Calculated properties

ordered Al2S1.5Se1.5 [#10] by PET-OMAD-S+D3(BJ) (machine-learned potential) -> cell volume per atom 18.7 A^3/atom
Pb2SnSSe2 [Immm], +0.75% uniaxial strain along [100] by DFT (PBE) -> cell volume per atom 28.8 A^3/atom
Tl3Al [P-6m2], at 2 GPa by DFT (PBE) -> cell volume per atom 26.5 A^3/atom
Cd5Hg2SeTe6 [Imm2] by Stillinger-Weber (force field) -> cell volume per atom 32.9 A^3/atom